DFT results

Hf$_2$GaSb$_3$ in P-4m2; r2SCAN+SOC; formation energy -0.5 eV/atom
Ta$_3$NbAs$_4$S$_4$ in Pm; r2SCAN+rVV10; formation energy -0.7 eV/atom